We ran HSE06 on r2SCAN geometries on an O atom (neighbours Ga at 1.84 Å (which has 3 O), In at 2.14 Å (5 O), In at 2.17 Å (5 O); 2.83 Å from the defect) at interstitial H (charge -1; as H on metal; nearest metals Ga at 1.6 Å, Zn at 2.1 Å, Ga at 3.2 Å, Zn at 3.4 Å and In at 3.7 Å) in low-density amorphous InGaZnO4 (4.75 g/cm³) (remark: such values missed their lab check; a learned potential made the glass; usually not the lowest form at this charge; the sign means little, as η is near 1) and found that its nuclear quadrupole coupling constant C_Q of ¹⁷O is 4.48 MHz and its η (EFG) is 0.80.